Compound, Space group, System, Theory, Remark, Result
HfZr3Ti2N6, Amm2, -, r²SCAN, -, density of states within about 0.4 eV of the Fermi level 0.355 states/eV per atom
Al8BC5, R-3m, -, vdW-DF-C09, doubtful, density of states within about 0.4 eV of the Fermi level 0.168 states/eV per atom
WMo2ReS8, Pmm2, -, rev-vdW-DF2, -, density of states within about 0.4 eV of the Fermi level 0.251 states/eV per atom
TaRuS4, P2_1/c, under an applied pressure of 5 GPa, r²SCAN, -, density of states within about 0.4 eV of the Fermi level 0.420 states/eV per atom
WSnS4, Imma, "+1% strain along [010], no Poisson relaxation", r²SCAN, -, "density of states within about 0.4 eV of the Fermi level 0.357 states/eV per atom; energy relative to the unstrained cell 0.358 meV/atom; uniaxial stress, positive in tension 0.484 GPa"
Rb4Au7Sn2, R-3m, +0.75% uniaxial strain along [0001], PBEsol, -, "density of states within about 0.4 eV of the Fermi level 0.250 states/eV per atom; energy relative to the unstrained cell 0.181 meV/atom; uniaxial stress, positive in tension 0.301 GPa"
Zr5CuSn3, P6_3/mcm, uniaxial strain ∥ [11-20]: -3%, LAK, -, "density of states within about 0.4 eV of the Fermi level 0.735 states/eV per atom; energy relative to the unstrained cell 11.48 meV/atom; uniaxial stress, positive in tension -5.680 GPa"
AlBN2, P3m1, -, revPBE+D3, doubtful, density of states within about 0.4 eV of the Fermi level 0.241 states/eV per atom
Mg14ZnIn, Amm2, -, WC, -, density of states within about 0.4 eV of the Fermi level 0.378 states/eV per atom
ordered ZrS0.75Se0.25Te, P3m1, -, rev-vdW-DF2, -, density of states within about 0.4 eV of the Fermi level 0.245 states/eV per atom
TiMoS3Se, P3m1, -, optB88-vdW, -, density of states within about 0.4 eV of the Fermi level 0.278 states/eV per atom
Ni5CuSe6, R-3, -, rSCAN, -, density of states within about 0.4 eV of the Fermi level 0.666 states/eV per atom